DFT results

When MoS4Ti [P-6m2] is calculated with LDA (remark: doubtful), the density of states N(E) averaged over approximately E_F ± 0.4 eV is 0.233 states/eV per atom.

We ran PBEsol on HfN3Zr2 [P-6m2] and found that its density of states N(E) averaged over approximately E_F ± 0.4 eV is 0.254 states/eV per atom.